{"compound": "reaction 4 Al(CH3CH(CH2)CH3)3(g) + 1/2 [RhCl3]2(g) → RhAl(s) + 3 Al(CH3CH(CH2)CH3)2Cl(g) + 6 CH3C(CH2)CH3(g) + 3 H2(g)", "method": "r2SCAN+rVV10//rev-vdW-DF2", "remark": "this method missed its lab check, putting depositions too far uphill", "electronic contribution to the reaction energy [eV]": -2.95, "free energy change of the reaction at 200 °C, 1 bar of each gas [eV]": -9.13, "free energy change of the reaction at 300 °C, 1 bar of each gas [eV]": -10.23, "free energy change of the reaction at 400 °C, 1 bar of each gas [eV]": -11.34}
{"compound": "amorphous SiO2 with 4.1×10¹⁴ OH/cm²", "system": "reaction [CH3O3S]* + Hf(NMe2)4 → NMe2* + [CH3O3S]Hf(NMe2)3 (Hf(NMe2)4 = tetrakis(dimethylamido)hafnium) at a full inhibitor layer of methanesulfonic acid (bound by MeSO3H + OH* → CH3SO3* + H2O; 3.4 per nm²), less one molecule per cell,, 1.45 nm² periodic slab, gas held at 10 Pa", "method": "transition-state theory on HSE06-D3(BJ)//r2SCAN+rVV10", "remark": "not checked against measurements; a higher saddle may lie on the way; an unconfirmed saddle; one patch of a glass that a learned potential made; the slab has a lower form; with estimated vibrations", "log10 of the forward rate constant from the adsorbed state (s⁻¹) at 250 °C": 10.9}
{"compound": "clean (110) surface of RuAl", "system": "surface Ru atom (bonded to H, 6 Al and 4 Ru; level with the adsorbate-free surface's top heavy atom) beside reacted Si(OEt)4 (split into C6H15O3Si (on Al and Ru) and C2H5O (on Al and Ru)), adsorbed at an areal density of 1.00/nm²", "method": "r2SCAN ΔSCF on r2SCAN+rVV10 geometries", "remark": "its lab check passed, but had no case like this; its calibration, in a metal, may not carry over; other products may be lower", "Ru 3d5/2 core-level binding energy (CLBE, Fermi-level reference, aligned to one measured peak) [eV]": 278.43}
{"compound": "gas-phase oxidative addition CuCp + NH3 → CuH(NH2)Cp", "method": "ωB97X-D3(BJ)", "remark": "a species has a lower, rearranged form; a species is a high-lying triplet, not what would really form", "distance in the product between the formerly bonded N and H atoms [Å]": 2.61, "Mayer bond order of the broken N-H bond in the product": 0.00, "product Cu-N bond length (bond formed by the reaction) [Å]": 1.85, "Mayer bond order of the new Cu-N bond in the product": 0.83, "product Cu-H bond length (bond formed by the reaction) [Å]": 1.57, "Mayer bond order of the new Cu-H bond in the product": 0.83}
{"compound": "Al,Ga-codoped m-ZrO2 (P21/c), 3.12% Al and 3.12% Ga per cation site, compensating V_O on 1.56% of O sites", "system": "fully relaxed Zr30AlGaO63 supercell, one special quasi-random structure", "method": "r2SCAN+rVV10", "mass per unit volume [g/cc]": 5.716, "effective polar-mode frequency [cm⁻¹]": 348}
{"compound": "hydroxylated monoclinic HfO2(-111) with terminal and bridging OH densities of 2.3 and 2.3 nm⁻² respectively", "system": "loss peak (mostly the O-H stretch of hydrogen-bonded OH bonded to two Hf) in the infrared difference spectrum (after less before, reacting groups only, field normal to the surface, 20 cm-1 line width) of the step O-H* + Hf(OMe)4 → O-Hf(OMe)3* + MeOH, A_cell = 1.3 nm²", "method": "r2SCAN+rVV10", "remark": "not checked against measurements; the product may have lower forms", "integrated IR intensity of a single line as high as the loss peak, per cell [km/mol]": 74}
{"compound": "hexagonal strontium digallide (SrGa2)", "space_group": "#191", "system": "after r2SCAN structural relaxation", "method": "r2SCAN + SOC + Boltzmann transport with a constant mean free path", "remark": "the same calculation in r2SCAN missed its lab check; the mean Hall coefficient's sign depends on the scattering that is assumed; so anisotropic that a polycrystal's value can lie far from the mean", "initial slope dρ_H/dB of the ordinary Hall resistivity for B ∥ a at 295 K (negative if electron-like) [×10⁻¹⁰ m³/C]": -5.16, "weak-field ordinary Hall constant at 295 K for a c-axis field (positive if hole-like) [×10⁻¹⁰ m³/C]": 10.5, "ordinary ⟨RH⟩ (295 K, B → 0, orientation average) [×10⁻¹⁰ m³/C]": 0.073}
{"compound": "otherwise H-terminated Si(110)", "system": "reaction GeH3* + H* → GeH2* + H2(g) (elimination from an adsorbed fragment; the group's H leaves with the other site's H) at two bonded surface atoms (Si-GeH3 and Si-H), lateral cell area of 1.25 nm²", "method": "HSE06-D3(BJ)//r2SCAN+rVV10 with a ωB97M-V cluster correction", "remark": "not checked against measurements; may be too high, as the path was followed without spin", "energy barrier [eV]": 2.69, "energetic span of the reaction path, desorption included (largest rise from any state to a later one) [eV]": 2.69}
{"compound": "CH2CHCH + O → CH2CHC + OH reaction with all species adsorbed on Ru(0001)", "method": "rev-vdW-DF2", "remark": "not checked against measurements", "reaction energy with each species adsorbed separately [eV]": 0.38}
{"compound": "hexagonal silicon nitride (Si3N4)", "space_group": "#176", "system": "decohesion at a (10-10) layer of interstitial hydrogen atoms, β-Si3N4 structure, H areal density 4.53 nm⁻² (1 per primitive 2D cell), charge-neutral cell, cleaved at an interlayer spacing of 1.24 Å, both surfaces Si-terminated", "method": "r²SCAN", "remark": "not checked against measurements; may depend on the slab's thickness", "segregation energy per H atom from the bulk to the relaxed fracture surface (negative for an embrittler) [eV]": -4.61, "relative change in relaxed cleavage energy compared with the pristine crystal [%]": -67.9, "relaxed W_sep (total for the two surfaces) [J/m2]": 1.582}
{"compound": "gaseous Mg(OMe)2", "system": "name: dimethoxomagnesium", "method": "B2GP-PLYP-D3(BJ)//ωB97X-D3(BJ)", "remark": "not checked against measurements", "VIE [eV]": 9.41, "adiabatic ionization potential [eV]": 9.29, "adiabatic electron affinity [eV]": 0.31, "anion vertical electron detachment energy (VEDE) [eV]": 1.17}
{"compound": "amorphous InGaZnO4 of low density (4.75 g/cm³)", "system": "In atom (bonded to 4 O; 3.90 Å from the defect) at interstitial H (charge -1; as H on metal; nearest metals Ga at 1.6 Å, Zn at 2.1 Å, Ga at 3.2 Å, Zn at 3.4 Å and In at 3.7 Å)", "method": "HSE06 on r2SCAN geometries", "remark": "such values missed their lab check, which had only other elements; a learned potential made the glass; usually not the lowest form at this charge", "¹¹⁵In quadrupole coupling C_Q (eQV_zz/h) [MHz]": 195}
{"compound": "(10-10) surface of fluorinated wurtzite-type ZnO, 11.9 F atoms/nm²", "system": "ligand transfer F* + BCl3 → Cl* + BFCl2, which hands Cl to a top Zn atom (originally bonded to 4 F and 1 O), A = 1.34 nm² per surface cell", "method": "ωB97M-V//r2SCAN+rVV10", "remark": "not checked against measurements; the surface is metastable, as it has a lower form", "reactant adsorption energy before reaction (negative means binding) [eV]": -1.10, "ΔE_rxn (separated reactants → separated products) [eV]": -1.14, "energy of the adsorbed product state with respect to the separated reactants [eV]": -1.56, "product desorption energy [eV]": 0.42}
{"compound": "gaseous GeCl2(NC4H8)", "system": "name: dichloro(pyrrolidino)germanium", "method": "ωB97M-V//ωB97X-D3(BJ)", "remark": "not checked against measurements", "adiabatic electron affinity [eV]": 3.11}
{"compound": "Au(111) (clean surface)", "system": "ordered monolayer of the thiol C12H10S (R-SH → RS* + ½ H2, R = biphenyl-4-yl), coverage 3.92 molecules nm⁻², 2 per surface cell", "method": "BEEF-vdW on rev-vdW-DF2 geometries", "remark": "not checked against measurements; without the herringbone reconstruction", "Φ_bare [eV]": 5.39}
{"compound": "2H-aluminum nitride", "system": "interstitial C, charge +4, C3v symmetry, atom: the defect's C, with 3 N and 3 Al as neighbours", "method": "r²SCAN", "on-site force constant along the stiffest axis (all other atoms fixed) [eV/Å²]": 50.8, "self-force constant along the middle principal axis with the rest of the lattice frozen [eV/Å²]": 50.6, "minimum principal value of the onsite force-constant tensor Φii (all other atoms clamped) [eV/Å²]": 22.9}